First-principles data

[DFT-PBEsol] WFe5 [No. 189]: near-Fermi-level density of states (DOS, window half-width ≈ 0.2 eV) = 1.152 states/eV per atom, Hill shear modulus = 165.0 GPa, modulus of elasticity (Hill average) = 421.9 GPa, elastic tensor component C11 = 528.4 GPa, elastic tensor component C12 = 243.3 GPa, elastic tensor component C13 = 174.1 GPa
[r2SCAN+SOC] CsCl-type RuZr: near-Fermi-level density of states (DOS, window half-width ≈ 0.2 eV) = 0.257 states/eV per atom, mean magnitude of the group velocity on the Fermi surface = 7.389 10⁵ m/s
[hybrid DFT (HSE06)] Y6AlGaN2 [No. 225], shear strain of +6.75% between the [110] and [001] directions: near-Fermi-level density of states (DOS, window half-width ≈ 0.2 eV) = 0.343 states/eV per atom, E_strain = 21.46 meV atom⁻¹, τ = 4.742 GPa
[r2SCAN+rVV10] Ca3In2Ga [No. 65]: near-Fermi-level density of states (DOS, window half-width ≈ 0.2 eV) = 0.402 states/eV per atom